Computed values

* monoclinic As2Se3 in P21/c, interstitial F: HSE (remark: the guest may have taken a host atom's site) shortest F–As separation, defect charge +3 1.77 Å
* AsGeSe in Pnna, fluorine interstitial: DD-RSH-CAM shortest F–As separation, defect charge +1 1.71 Å, shortest F–Ge separation, defect charge -1 1.84 Å